a bilayer of PtSSe (S-Pt-Se from the bottom) on H-MoTe2 midway between AbA BcA and AbA CaB stacking, sites lettered from the bottom, anions in capitals, strained to a common lattice
functional: HSE06-D3(BJ) on r²SCAN+rVV10 geometries
remark: not checked against measurements; sensitive to the layer spacing, which this method didn't relax
total energy relative to the AbA BcA stacking configuration: 63.41 meV per unit cell

a parallel bilayer of MgCl2 on H-MoTe2 with its upper layer shifted 7/12 of the cell's long diagonal from AbA AbC stacking, sites lettered from the bottom, anions in capitals, strained to a common lattice, AbA BcA is at 1/3
functional: r²SCAN+rVV10
remark: not checked against measurements
total energy relative to the AbA BcA stacking configuration: 11.28 meV per unit cell
interlayer spacing d (between the facing atomic planes): 3.557 Å
potential step ΔV (upper minus lower vacuum): 151.1 mV

parallel bilayer of ZrS2 on H-MoTe2 midway between AbA BcA and AbA CaB stacking, sites lettered from the bottom, anions in capitals, strained to a common lattice
functional: optB86b-vdW
remark: not checked against measurements; rough, as the gap is nearly or fully closed; sensitive to the choice of valence shells
total energy relative to the AbA BcA stacking configuration: 31.47 meV per unit cell
interlayer spacing d (between the facing atomic planes): 3.281 Å

a parallel bilayer of CdI2-type ZnCl2 on H-MoTe2 in AbA AbC stacking, sites lettered from the bottom, anions in capitals, strained to a common lattice
functional: HSE06-D3(BJ) on r²SCAN+rVV10 geometries
remark: not checked against measurements; sensitive to the layer spacing, which this method didn't relax
total energy relative to the AbA BcA stacking configuration: 83.53 meV per unit cell